First-principles data

Formula; System; Method; Remark; Zn 2p core-level binding energy shift relative to the Zn average in the defect-free film [eV]
a-GaZnO (Ga:Zn = 1:1); "Zn atom (with a share of the trapped electrons; neighbours O at 1.85 and 2.19 Å; nearest metal Ga at 2.41 Å; 3.82 Å from the defect) at interstitial H (charge -1; as a hydroxyl; nearest metals Zn at 2.4 Å, Ga at 2.5 Å, Ga at 2.6 Å, Zn at 2.7 Å and Ga at 3.0 Å)"; r²SCAN ΔSCF; "not checked against measurements; a learned potential made the glass; metals trap two of the electrons; includes a lasting rearrangement of the glass; without the cell's charged background, about 0.2 eV higher per unit of positive charge"; 0.22